Calculated properties

Within PET-OMAD-S (machine-learned potential), monoclinic Pb7S3Se4 (C2/m) is found to have a shear modulus (VRH average) of 23.20 GPa, a Young's modulus E in the Hill approximation of 60.18 GPa, an isotropic Poisson ratio (VRH) of 0.297, an aggregate compressional wave velocity VP of 3.147 km s⁻¹, a S-wave velocity of the polycrystalline material of 1.692 km s⁻¹ and a Debye temperature derived from elastic moduli of 186.9 K.